First-principles data

## TcAlC2 (P63/mmc), (0001) surface
r²SCAN results
work function: 3.4 eV

## MgCN2 (Cmcm)
r²SCAN+rVV10 results
D$_{calc}$: 2.26 g cm⁻³
ΔE vs. competing phases: 40 meV per atom
cohesive energy of the solid: 5.53 eV atom⁻¹

## Ga$_2$MnSrO$_6$ (C2/m)
r²SCAN+U results
computed minimum direct energy gap: 3.22 eV

## CoSn2O2F3 (Pc)
r²SCAN+U+rVV10 results
mean atomic volume: 14 A^3/atom

## Ti$_2$Te$_3$ (R$\bar{3}$c)
r²SCAN+rVV10 results
mean atomic volume: 26 A^3/atom

## Ga$_2$BeGeN$_4$ (Pc)
r²SCAN results
D$_{calc}$: 5.58 g cm⁻³
ΔE vs. competing phases: 31 meV per atom
cohesive energy of the solid: 4.74 eV atom⁻¹

## VTe2 (Pnnm), (120) surface
r²SCAN+rVV10 results
remark: may be polar
specific surface energy: 0.9 J m⁻²

## Co$_4$LaCa$_3$N$_4$(112) (P$\bar{4}$2m)
r²SCAN results
specific surface energy: 1.3 J m⁻²

## MgCr2ZrTe5 (C2/m)
r²SCAN+rVV10 results
mean atomic volume: 27 A^3/atom

## α-Rh$_2$O$_3$
HSE06 under pressure (with r²SCAN's cells and pressures) results
volume deformation potential a$_V$ of the smallest direct HSE06 gap: -1.83 eV

## BiV$_3$Zr$_2$ (P6$_3$/mmc)
r²SCAN results
remark: the magnetic order is undecided
highest magnetic moment on any atom: 1.42 μB
saturation magnetic polarisation J$_s$: 0.04 T
Fermi-level spin polarization magnitude: 6 %
energy gain of the FM state over the most stable alternative spin configuration: -51 meV per magnetic atom

## Co$_3$MnHf$_4$ (Im$\bar{3}$m)
r²SCAN+rVV10 results
highest magnetic moment on any atom: 1.27 μB
saturation magnetic polarisation J$_s$: 0.22 T
Fermi-level spin polarization magnitude: 61 %
energy gain of the FM state over the most stable alternative spin configuration: 48 meV per magnetic atom

## RuBiO$_4$ (C2)
r²SCAN+rVV10 results
elastic shear modulus: 48 GPa
E: 122 GPa

## hexagonal thallium iron oxide (TlFeO3) (P63/mmc, hexagonal)
HSE results
computed minimum direct energy gap: 2.56 eV

## BiCaNaO$_4$ (P4$_1$22), ion: Na, by: vacancy, directions: 1
r²SCAN (on a learned potential's structures, which DFT didn't relax again where its forces were small, with any size correction from that potential's own relaxations) results
E$_m$(V_Na) along the lowest-barrier path: 0.22 eV

## MoCu$_5$O$_4$ (P$\bar{1}$)
r²SCAN results
D$_{calc}$: 6.89 g cm⁻³
cohesive energy of the solid: 4.60 eV atom⁻¹
total density of states (TDOS) at E$_F$: 0.179 per eV per atom

## NbNi$_3$O$_6$ (Pbcn)
r²SCAN+U results
highest magnetic moment on any atom: 1.67 μB
saturation magnetic polarisation J$_s$: 0.00 T
energy gain of the FM state over the most stable alternative spin configuration: -36 meV per magnetic atom

## SnY$_2$BaSe$_6$ (P$\bar{1}$)
r²SCAN results
formation energy from the elements: -1.7 eV atom⁻¹

## KMgH3 (Pm-3m)
r²SCAN results
reaction energy for H$_2$ evolution: 1.13 eV per molecule
first-step weight loss due to H$_2$ release: 0.76 %

## Rh$_2$FeHf (I4/mmm)
r²SCAN results
bulk modulus B: 198 GPa

## tetragonal zinc hafnium tin nitride (Zn2HfSnN4) (I-4, tetragonal)
HSE results
computed minimum direct energy gap: 3.13 eV
computed SOC-corrected band gap: 2.68 eV

## AlMo$_2$Ge$_3$ (P1)
r²SCAN results
mean atomic volume: 15 A^3/atom

## MnAgSbO$_4$F$_2$ (P2$_1$/c)
r²SCAN+U results
D$_{calc}$: 6.16 g cm⁻³
ΔE vs. competing phases: 17 meV per atom

## AlMn$_3$Nb$_2$(10$\bar{1}$3) (P6$_3$/mmc)
r²SCAN results
specific surface energy: 2.3 J m⁻²

## Be$_7$Mg$_5$As$_8$ (P2$_1$/m)
HSE results
computed minimum direct energy gap: 1.73 eV

## SnZn$_3$Ti$_2$ (P6$_3$/mmc)
r²SCAN results
highest magnetic moment on any atom: 0.92 μB
saturation magnetic polarisation J$_s$: 0.00 T
Fermi-level spin polarization magnitude: 0.00 %
energy gain of the FM state over the most stable alternative spin configuration: -14 meV per magnetic atom

## Sc$_3$MgGeN$_5$ (Pm)
r²SCAN results
formation energy from the elements: -1.5 eV atom⁻¹

## In$_3$Lu$_2$P$_5$ (Pm)
r²SCAN+rVV10 results
mean atomic volume: 24 A^3/atom

## CaPd5C3 (P21/c)
r²SCAN results
mean atomic volume: 14 A^3/atom

## Zr$_2$SiO$_6$ (P2/c)
r²SCAN results
mean atomic volume: 12 A^3/atom

## Ga$_6$CrTi$_{11}$ (P$\bar{3}$1m)
r²SCAN results
bulk modulus B: 114 GPa

## NiTaCu$_2$S$_4$ (P$\bar{4}$2m), double counting: fixed, bands: pbesol, kelvin: 600
PBEsol+DMFT at 600 K with no U on the anions and a fixed double counting, paramagnetic results
E$_g$ (DMFT, paramagnetic): 0.4 eV
largest long-lived local moment along one axis in paramagnetic DMFT: 0.80 μB
largest single-axis instantaneous local moment from dynamical mean-field theory: 1.06 μB